Simulation summary

[DFT (r2SCAN)] CaHfNi4Si4 (P4/mmm): per-atom electron population of the occupied Hf(5d) states = 3.1, mean energy of the filled hafnium 5d states measured from the Fermi level = -2.86 eV, per-atom electron population of the occupied Ni(3d) states = 8.9, mean energy of the filled nickel 3d states measured from the Fermi level = -2.54 eV, per-atom electron population of the occupied Si(3p) states = 3.2, mean energy of the filled silicon 3p states measured from the Fermi level = -3.90 eV
[DFT (r2SCAN)] ScIn(AsO4)2 (I-4m2): per-atom electron population of the occupied As(4s) states = 0.5, centroid of the occupied As 4s PDOS (E_VBM = 0) = -8.17 eV, per-atom electron population of the occupied As(4p) states = 1.2, centroid of the occupied As 4p PDOS (E_VBM = 0) = -4.44 eV, per-atom electron population of the occupied O(2p) states = 4.9, centroid of the occupied O 2p PDOS (E_VBM = 0) = -2.14 eV